First-principles data

HSE06+rVV10 on r²SCAN+rVV10 geometries run on single Zn atom on suspended single-layer GaS with one V_S in the top face, binding site reached from above, in-plane periodic sheet, 63 atoms per cell excluding the adatom finished: absolute HOMO level on the vacuum scale, atom side = -5.98 eV, lowest unoccupied molecular orbital (LUMO) energy with respect to the vacuum on the atom's side of the sheet = -3.89 eV
r²SCAN+rVV10 run on single Cs atom on freestanding monolayer 1H-MoS2 with one Mo and three adjacent S atoms removed from the upper face, binding site reached from above, in-plane periodic sheet, 77 atoms per cell excluding the adatom finished: absolute HOMO level on the vacuum scale, atom side = -4.57 eV, lowest unoccupied molecular orbital (LUMO) energy with respect to the vacuum on the atom's side of the sheet = -4.14 eV